First-principles data

DD-PBE0 on HSE06 geometries gives a fluorine interstitial (Fᵢ) in InGaZnO₄ (indium gallium zinc oxide) in P2/m, #10 (Ga and Zn ordered in rows, charge +2, spin 3/2, about Cs symmetry, nucleus: Ga with 5 O at 1.89 to 2.10 Å, 1.9 Å from the atom with the most spin) (remark: the isotropic part lacks core polarization) a ⁶⁹Ga isotropic hyperfine coupling of -35.1 MHz and a Ga-69 dipolar hyperfine constant A_dip (A∥ = A_iso + 2A_dip) of -0.94 MHz.
hybrid DFT (HSE06) gives an iron interstitial (Feᵢ) in GaN (gallium(III) nitride) (charge +1, spin 3/2, about C3v symmetry, nucleus: Ga with 4 N at 1.92 to 2.01 Å and 1 Fe at 2.53 Å, 2.53 Å from the atom with the most spin, mean of 3 alike) (remark: the isotropic part lacks core polarization) a ⁶⁹Ga isotropic hyperfine coupling of -2.94 MHz and a Ga-69 dipolar hyperfine constant A_dip (A∥ = A_iso + 2A_dip) of -0.62 MHz.
PBEsol on HSE06 geometries predicts that a vacancy of Ga in β-Ga2O3 in C2/m (charge 0, spin 1/2, on the Ga site with 4 O at a mean 1.84 Å, about C1 symmetry, nucleus: Ga with 5 O at 1.87 to 2.08 Å, part of the defect, 3.19 Å from the atom with the most spin) (remark: this charge is never the stable one; the isotropic part lacks core polarization) has a ⁶⁹Ga isotropic hyperfine coupling of -6.88 MHz and a Ga-69 dipolar hyperfine constant A_dip (A∥ = A_iso + 2A_dip) of 0.37 MHz.